Calculations on CuCrZrSe4 (space group P4_122, #91) with r²SCAN+rVV10 yield a maximum local moment m_max of 2.89 μB, a μ0M of 0.00 T and a FM stabilisation energy against the most favourable competing order of -2 meV per magnetic atom.